r2SCAN run on MgOs2O6 (P4_2/mnm, tetragonal) finished: magnetic moment per atom = 0.00 μB/atom
r2SCAN run on V7Ni (I4/mmm, tetragonal) finished: magnetic moment per atom = 0.00 μB/atom